formula	system	method	remark	result
pyridine adsorbed on fluorinated monoclinic ZrO2(-111), with 18.0 F per nm²	adsorbed without dissociation, 0.75/nm²	r2SCAN+rVV10	not checked against measurements; the surface is metastable, as it has a lower form; a bond of the surface opens	electronic adsorption energy ΔE$_{ads}$, exothermic negative -1.39 eV
isomerization of the cyclic adsorbate cyclo[C(C)CCCHCHCH]* to ring-opened CCCHCHCHCC* on Ru(10$\bar{1}$5)	-	r2SCAN+rVV10//rev-vdW-DF2	the same calculation in rev-vdW-DF2 missed its lab check	activation energy (E$_a$) relative to the adsorbed reactant state 0.90 eV
aminated monoclinic HfO2(001), with 3.8 bridging NH2 and 3.8 bridging OH per nm²	C atom (bonded to 2 C and N) of intact adsorbed aniline, coverage 0.95 per nm²	r2SCAN ΔSCF on r2SCAN+rVV10 geometries	not checked against measurements; the surface is metastable, as it has a lower form	binding-energy shift ΔE$_b$ of the C 1s photoemission peak from that of C bound to N and 2 C in gaseous benzenamine -0.70 eV; initial-state part of the C 1s shift (relative to C bonded to N and 2 C in gaseous aniline) 0.45 eV; final-state (screening) part of the C 1s shift (relative to C bonded to N and 2 C in gaseous aniline) -1.15 eV
amorphous In-Ga-Zn oxide (In:Ga:Zn = 1:1:2)	O atom (bonded to 2 In and 2 Zn at 1.98 to 2.24 Å), defect-free, quenched sample 6	LAK on r2SCAN geometries	such values missed their lab check; a learned potential made the glass	¹⁷O quadrupolar coupling constant C_Q 3.55 MHz
elementary step Rh(C$_2$H$_4$)$_2$* + * → Rh(C$_2$H$_4$)* + C$_2$H$_4$* on Rh(111)	-	RPBE//rev-vdW-DF2	this method puts whole depositions too far uphill	reaction energy at infinite separation of the adsorbed species -0.23 eV
porous low-k organosilicate glass (SiCOH) with two methyl groups per three Si atoms (simulated as Si$_{27}$C$_{18}$O$_{45}$H$_{54}$)	reaction Si-CH3 + H2O → Si-OH + CH4 of one molecule with one Si-CH3 bond, avg. over 3 typical bond sites	r2SCAN on r2SCAN+rVV10 geometries	barely checked against measurements; the glass is a bond-switching model; probably about 0.2 eV too low, to judge by coupled cluster on molecules	reaction barrier measured from the free molecule and the empty glass 1.96 eV; barrier to reaction from the molecule's energetically most favourable state beside the bond 2.21 eV
CH$_2$NH$_2$ adsorbed on the Al-terminated (110) surface of γ-TiAl	-	rev-vdW-DF2	this method missed its lab check	ΔE$_{form}$ with CH$_4$, NH$_3$ and H$_2$ gases as the energy reference 0.61 eV
the gas-phase reaction Se(NEtMe)2 → SeH(NEtMe) + MeN=CHMe	-	CCSD(T)//PBE0-D3(BJ)	not checked against measurements	H$_{TS}$ − H$_{reactants}$ at 298 K, single step 178.9 kJ/mol
gas-phase MoF$_6$···AlH$_3$ adduct formed prior to ligand exchange to MoHF$_5$ and AlH$_2$F	multiplicity: singlet	ωB97X-D3(BJ)	-	separation of the aluminum and fluorine atoms between which the reaction forms a bond 2.11 Å; Al-F Mayer bond order (bond formed by the reaction) 0.20
gas-phase reaction TiCp(NMe2)3 → TiCpH(NMe2)2 + MeN=CH2	-	PBE0-D3(BJ)	not checked against measurements	heat of reaction at 298 K (ΔH, negative if exothermic) 177.9 kJ/mol; reaction entropy at 298 K and 1 bar 173 J/(mol K)
wurtzite GaN with Li on 12.5% of the cation sites and Si on 25% of the cation sites	stress-free, one quasi-random Ga30Si12Li6N48 cell, single domain	HSE06 hybrid DFT	the same calculation in r2SCAN+rVV10 missed its lab check	piezoelectric coefficient d$_{33}$ 2.6 pm/V; piezoelectric coefficient d$_{31}$ -1.3 pm/V; piezoelectric coefficient d$_{15}$ -2.5 pm/V; d$_{33}$,f of a substrate-clamped film along the c axis 2.02 pm/V
amorphous indium-gallium oxide (1:5 In:Ga)	O atom (bonded to 1 In and 2 Ga; 2.50 Å from the defect) at an O vacancy holding one H (charge -1; as H on metal; the missing O was bonded to 1 In and 3 Ga; nearest metals Ga at 1.5 Å, Ga at 2.1 Å, Ga at 2.1 Å, In at 2.3 Å and In at 3.5 Å)	r2SCAN meta-GGA	such values missed their lab check; a learned potential made the glass; metals trap two of the electrons, and in HSE06 such forms are almost never as stable as charge +1	¹⁷O quadrupolar coupling constant C_Q 3.40 MHz; EFG asymmetry parameter η 0.72